DFT results

Sr4RuFe3O12 (P4/mmm) was studied in MS1, where its density of electronic states g(E) within roughly 0.4 eV on either side of the Fermi level equals 0.193 states/eV per atom, its spin polarization around the Fermi energy equals 13.48 % and its largest single-site spin moment (m_max) equals 3.898 μB.

Within HISS, a (100)-oriented RbAuSe surface (Cmcm) (6.8 Å slab) is found to have an electron affinity of 2.32 eV.